Simulation summary

| crystal | space group | case | functional | remark | defect formation energy [eV] |
|---|---|---|---|---|---|
| FeNi<sub>6</sub>Ge | P4/mmm, tetragonal | neutral antisite Ni on the Ge sublattice, 32-atom cell, from the pure elements | MACE-MPA-0 (machine-learned potential) | - | 1.15 |
| ordered Hg<sub>0.2</sub>Zn<sub>0.8</sub>S<sub>0.6</sub>Te<sub>0.4</sub> | Cm, monoclinic | neutral S vacancy (site 2 of 3), 30-atom cell, from the pure elements | DFT-PBEsol | - | 3.45 |
| Zr<sub>4</sub>ZnO<sub>2</sub> | P2<sub>1</sub>/m, monoclinic | neutral Zn vacancy, 28-atom cell, from the pure elements | PET-OMat-S (machine-learned potential) | - | 1.30 |
| Mo3S3Br | R-3 | neutral Mo-on-Br antisite, 28-atom cell, from the pure elements | DFT-HSE06 | doubtful: it includes the strain energy of another functional's geometry | 4.90 |
| MgLa2Zn3Al4 | P-4m2 | neutral Mg-on-La antisite, 30-atom cell, from the pure elements | DFT-HSE06 | doubtful: it includes the strain energy of another functional's geometry | 3.11 |
| ordered Ga<sub>0.5</sub>Al<sub>0.5</sub>P<sub>0.625</sub>As<sub>0.375</sub> | Pmm2, orthorhombic | neutral antisite P on the Ga sublattice (site 2 of 4), 32-atom cell, from the pure elements | DFT (LDA) | doubtful: it includes the strain energy of another functional's geometry | 2.31 |
| La<sub>6</sub>IrO<sub>12</sub> | R-3, rhombohedral | neutral La interstitial, 38-atom cell, from the pure elements | MACE-MPA-0+D3(BJ) (machine-learned potential) | - | -4.33 |
| Pt<sub>3</sub>NiCuAl<sub>3</sub> | R3, rhombohedral | neutral antisite Pt on the Al sublattice, 32-atom cell, from the pure elements | DFT-HSE06 | doubtful: it includes the strain energy of another functional's geometry | 1.80 |
| Ga<sub>3</sub>Al<sub>3</sub>As<sub>4</sub>Sb<sub>2</sub> | Pmm2, orthorhombic | neutral Ga interstitial, 24-atom cell, from the pure elements | r²SCAN-L | - | 2.52 |
| CaCu<sub>2</sub>Zn<sub>2</sub> | I4/mmm, tetragonal | neutral Ca vacancy, 25-atom cell, from the pure elements | DFT (LDA) | doubtful: it includes the strain energy of another functional's geometry | 3.47 |
| Ti2W | P-3m1 | neutral Ti-on-W antisite, 27-atom cell, Ti-rich | DFT-r2SCAN | - | 0.32 |
| Sr<sub>2</sub>PtH<sub>4</sub> | I4/mmm, tetragonal | neutral Pt vacancy, 35-atom cell, from the pure elements | DFT-HSE06 | doubtful: it includes the strain energy of another functional's geometry | 2.27 |
| Zr5Zn2Sn | Fmmm | neutral Sn vacancy, 32-atom cell, from the pure elements | SevenNet-l3i5 (machine-learned potential) | - | 3.34 |
| ordered Sr<sub>0.25</sub>Ca<sub>0.75</sub>Zn<sub>2</sub> | P3m1, trigonal | neutral Zn vacancy (site 1 of 4), 36-atom cell, from the pure elements | AM05 | doubtful: it includes the strain energy of another functional's geometry | 1.57 |
| Ca<sub>3</sub>HfPd<sub>4</sub> | P4/mmm, tetragonal | neutral C interstitial, 32-atom cell, from the pure elements | DFT (LDA) | doubtful: it includes the strain energy of another functional's geometry | 0.17 |
| ScSb<sub>3</sub>Se<sub>4</sub>Te<sub>2</sub> | P1, triclinic | neutral Te vacancy (site 1 of 2), 30-atom cell, from the pure elements | OFR2 | doubtful: it includes the strain energy of another functional's geometry | 1.44 |